Computed values

| formula | space group | case | theory | remark | result |
|---|---|---|---|---|---|
| MoCu5 | R-3c | +3% biaxial strain in the (0001) plane | LDA | - | density of states within about 0.4 eV of the Fermi energy 0.802 states/eV per atom; strain energy per atom 19.77 meV per atom; mean in-plane stress σ∥ (positive = tensile) 8.347 GPa |
| Ga2AlInO6 | R3 | -2% biaxial strain in the (0001) plane | PBE | - | calculated direct band gap 2.724 eV |
| Zn2GeSiN4 | Pc | biaxially strained by +1.5% in the (010) plane | revPBE+D3(BJ) | - | calculated direct band gap 2.702 eV |
| K2SnCl6 | P21/c | +1.6% biaxial strain in the (010) plane | TASK | doubtful | harmonic mean of the directional hole effective masses 3.063 m_0 |
| HfZr2Ti3N6 | Cm | - | optB88-vdW | - | density of states within about 0.4 eV of the Fermi energy 0.379 states/eV per atom |
| Zn6S5Te | Cm | -2% uniaxial strain parallel to [100] | PET-OMAD-S (machine-learned potential) | - | average volume per atom 20 Å^3/atom |
| Al2CuMn | P4/mmm | - | MACE-MPA-0 (machine-learned potential) | - | ΔEf -0.3 eV/atom |
| lithium niobate (LiNbO3) | Pna2_1 | - | PBE | doubtful: it includes the strain energy of another functional's geometry | total energy with respect to the Pm-3m structure -135.3 meV per atom |